Computed values

r2SCAN+rVV10 predicts that tellurium tetrafluoride (I4$_{1}$/amd, no. 141) has a net magnetic moment μ of 0.00 μB per atom.
DFT (PBE) predicts that SrMg(SO4)2 (C2/m) has a net magnetic moment μ of 0.00 μB per atom.
DFT (PBE) predicts that lanthanum dioxymonocyanamide (P-3m1, no. 164) has a net magnetic moment μ of 0.00 μB per atom.
DFT (r2SCAN) predicts that LiSrZr$_{2}$F$_{11}$ (Cm, no. 8) has a net magnetic moment μ of 0.00 μB per atom.
DFT (PBE) predicts that orthorhombic Ni4SmGe (Cmmm, orthorhombic) (remark: 4f moments left out) has a net magnetic moment μ of 0.00 μB per atom.
DFT (r2SCAN) gives CuOsF$_{6}$ (R-3, no. 148) a net magnetic moment μ of 0.38 μB per atom.
r2SCAN+U gives tungsten tetrafluoride (I4/mmm, no. 139) a net magnetic moment μ of 0.00 μB per atom.
DFT (PBE) predicts that GeSi$_{3}$C$_{4}$ (Pmn2$_{1}$, no. 31) has a net magnetic moment μ of 0.00 μB per atom.
DFT (r2SCAN) predicts that CuVO$_{3}$ (Cmcm, no. 63) has a net magnetic moment μ of 0.40 μB per atom.
hybrid DFT (HSE06) gives YP (F-43m) a net magnetic moment μ of 0.00 μB per atom.
DFT (r2SCAN) gives YHf$_{2}$O$_{5}$F (Pc, no. 7) a net magnetic moment μ of 0.00 μB per atom.
DFT (r2SCAN) predicts that Han purple (Cmcm, no. 63) has a net magnetic moment μ of 0.00 μB per atom.